Q: What does B3LYP-D4/C-PCM give for the third transition state in the aqueous cleavage of the Si-N bond of Si(CH3)(NH2)2-NHSiH3 (a cluster model of SiCN) by H2PO4⁻ (3 further explicit waters, etchant at 1 mol/L, associative path; at this point: Si-N breaks)?
A: The interatomic distance r(Si-N) for the bond to the departing group is 2.631 Å and the magnitude of the imaginary vibrational frequency is 88 1/cm.

Q: What does B3LYP-D4/C-PCM give for the third transition state in the aqueous cleavage of the Si-N bond of Si(NHSiH3)2(NH2)-NHSiH3 (a cluster model of silicon nitride) by H3PO4 with H3O⁺ (3 further explicit waters, etchant at 1 mol/L, its parts already together, associative path; at this point: Si-N breaks)?
A: The interatomic distance r(Si-N) for the bond to the departing group is 2.597 Å and the magnitude of the imaginary vibrational frequency is 125 1/cm.

Task: estimate the B3LYP-D4/C-PCM result for TS2 for cleavage of the Si–N bond of Si(NH<sub>2</sub>)<sub>2</sub>(OH)–NHSiH<sub>3</sub> (silicon nitride cluster model) by aqueous H<sub>3</sub>PO<sub>4</sub> (no further explicit waters, etchant at 1 mol/L, associative path; at this point: H transfer) (remark: the vibrations don't confirm a saddle).
Answer: interatomic distance r(Si-N) for the bond to the departing group 1.734 Å and magnitude of the imaginary vibrational frequency 19 1/cm

Task: estimate the B3LYP-D4/C-PCM result for the first transition state in the aqueous cleavage of the Si-N bond of Si(NH2)(OH)2-N(SiH3)2 (a cluster model of silicon nitride) by HO2⁻ (keeping its O-O bond) (3 further explicit waters, etchant at 1 mol/L, associative path; at this point: Si-O forms).
Answer: interatomic distance r(Si-N) for the bond to the departing group 1.768 Å, magnitude of the imaginary vibrational frequency 146 1/cm, Si···O distance for the bond being formed 2.442 Å and angle θ between the incipient bond and the bond to the leaving group (LG) 178 degrees

Q: What does B3LYP-D4/C-PCM give for the third transition state in the aqueous cleavage of the Si-N bond of Si(NH2)(OH)2-N(SiH3)2 (a cluster model of silicon nitride) by HF with H3PO4 (3 further explicit waters, etchant at 1 mol/L, its parts already together, associative path; at this point: Si-N breaks)?
A: The interatomic distance r(Si-N) for the bond to the departing group is 2.477 Å and the magnitude of the imaginary vibrational frequency is 142 1/cm.

Task: estimate the B3LYP-D4/C-PCM result for the fifth transition state in the aqueous cleavage of the Si-N bond of Si(NH2)F2-N(SiH3)2 (a cluster model of silicon nitride) by H3PO4 with H3O⁺ (3 further explicit waters, etchant at 1 mol/L, its parts already together, associative path; at this point: Si-N breaks).
Answer: interatomic distance r(Si-N) for the bond to the departing group 3.203 Å and magnitude of the imaginary vibrational frequency 41 1/cm

Task: estimate the B3LYP-D4/C-PCM result for the third transition state in the aqueous cleavage of the Si-N bond of Si(OSiH3)2(NH2)-NHSiH3 (a cluster model of silicon oxynitride) by water (helped by NH3) (3 further explicit waters, etchant at 1 mol/L, associative path; at this point: H transfer).
Answer: interatomic distance r(Si-N) for the bond to the departing group 1.735 Å and magnitude of the imaginary vibrational frequency 737 1/cm

Task: estimate the B3LYP-D4/C-PCM result for transition state 3 of H₃O⁺-promoted hydrolytic cleavage of the Si-N bond in the silicon nitride model cluster SiF₃-NHSi(OH)₃, aqueous (3 further explicit waters, etchant at 1 mol/L, associative path; at this point: H transfer).
Answer: interatomic distance r(Si-N) for the bond to the departing group 1.794 Å and magnitude of the imaginary vibrational frequency 598 1/cm

Q: What does B3LYP-D4/C-PCM give for the second transition state in the aqueous cleavage of the Si-N bond of Si(NH2)2(OH)-N(SiH3)2 (a cluster model of silicon nitride) by HO2⁻ (keeping its O-O bond) (3 further explicit waters, etchant at 1 mol/L, associative path; at this point: H transfer)?
A: The interatomic distance r(Si-N) for the bond to the departing group is 1.995 Å and the magnitude of the imaginary vibrational frequency is 680 1/cm.

Task: estimate the B3LYP-D4/C-PCM result for the first transition state in the aqueous cleavage of the Si-N bond of Si(OSiH3)3-NHSiH3 (a cluster model of silicon oxynitride) by HO2⁻ (keeping its O-O bond) (3 further explicit waters, etchant at 1 mol/L, associative path; at this point: Si-O forms).
Answer: interatomic distance r(Si-N) for the bond to the departing group 1.700 Å, magnitude of the imaginary vibrational frequency 79 1/cm, Si···O distance for the bond being formed 2.421 Å and angle θ between the incipient bond and the bond to the leaving group (LG) 81 degrees

Q: What does ωB97X-D3(BJ) give for the product complex of the gas-phase ligand exchange Cu(iPr-amd) + SiH(CH3)3 → CuH + Si(CH3)3(N(C(CH3)(NCH(CH3)2))(CH(CH3)2)) (singlet; iPr-amd: N,N'-diisopropylacetamidinate)?
A: The Si–N separation for the bond created by the reaction is 1.78 Å and the Mayer bond order of the new Si–N bond made by the reaction is 0.92.

Task: estimate the B3LYP-D4/C-PCM result for TS2 for F⁻-mediated Si–N bond cleavage of SiF<sub>3</sub>–N(SiH<sub>3</sub>)<sub>2</sub> in water, a cluster model of Si₃N₄ (2 further explicit waters, etchant at 1 mol/L, associative path; at this point: Si-O forms).
Answer: interatomic distance r(Si-N) for the bond to the departing group 1.755 Å, magnitude of the imaginary vibrational frequency 88 1/cm, Si···O distance for the bond being formed 2.628 Å and angle θ between the incipient bond and the bond to the leaving group (LG) 180 degrees

Q: What does B3LYP-D4/C-PCM give for intermediate 1 for H<sub>3</sub>O⁺-assisted hydrolytic cleavage of the Si-N bond of Si(OH)<sub>3</sub>-NHSiH<sub>3</sub> (Si₃N₄ model cluster) in aqueous solution (4 further explicit waters, etchant at 1 mol/L, associative path; at this point: adduct)?
A: The interatomic distance r(Si-N) for the bond to the departing group is 1.953 Å.

Task: estimate the B3LYP-D4/C-PCM result for the second transition state in the aqueous cleavage of the Si-N bond of Si(CH3)2(NH2)-NHSiH3 (a cluster model of SiCN) by HF with H3PO4 (3 further explicit waters, etchant at 1 mol/L, its parts already together, associative path; at this point: H transfer).
Answer: interatomic distance r(Si-N) for the bond to the departing group 1.807 Å and magnitude of the imaginary vibrational frequency 496 1/cm

Q: What does B3LYP-D4/C-PCM give for the second intermediate in the aqueous cleavage of the Si-N bond of Si(OH)3-NHSiH3 (a cluster model of silicon nitride) by HF2⁻ (1 further explicit water, etchant at 1 mol/L, associative path; at this point: adduct)?
A: The interatomic distance r(Si-N) for the bond to the departing group is 2.012 Å, the Si–F bond distance (new bond) is 1.706 Å and the angle between the newly formed bond and the leaving-group bond is 176 degrees.

Task: estimate the ωB97X-D3(BJ) result for the product complex of the gas-phase ligand exchange SiH(N(CH3)2)3 + Al(CH3)3 → SiH(CH3)(N(CH3)2)2 + Al(N(CH3)2)(CH3)2 (singlet state).
Answer: r(Si–N) of the scissile bond 3.16 Å, Mayer bond order of the reaction's scissile Si–N bond 0.05, r(Al–C) of the scissile bond 3.59 Å, Mayer bond order of the reaction's scissile Al–C bond 0.02, Si–C separation for the bond created by the reaction 1.85 Å and Mayer bond order of the new Si–C bond made by the reaction 1.20